Calculations on aqueous [PdCl2(OH)(H2O)]⁻ (square planar, singlet) with ωB97M-V/SMD//B3LYP-D4 with no outer waters yield a bond order between palladium and chlorine from Wiberg analysis of 0.41, a Pd-OH bond order (Wiberg) of 0.54 and a WBI(Pd–OH₂) of 0.22.